In3Se2(1 0 0) surface (space group Fdd2, no. 43) (d_slab = 12.1 Å) was studied in LDA, where its density of states within about 0.2 eV of the Fermi energy equals 0.155 states/eV per atom.